Ag3Sn (100)/BaF2 (111) / r2SCAN+rVV10 / shortest distance across: 2.31 Å / interface dipole: 0.968 eV
R-3m Bi3Se4(0001) on P63/mmc MoTe2(0001) / r2SCAN+rVV10 / shortest distance across: 3.62 Å / interface dipole: 0.0589 eV
LaCd (111)/InSe (0001) (P-6m2) / r2SCAN+rVV10 / shortest distance across: 2.79 Å / interface dipole: -3.16 eV
P63/mmc C(0001) on R-3 CrI3(0001) / r2SCAN+rVV10 / shortest distance across: 3.48 Å / interface dipole: -0.794 eV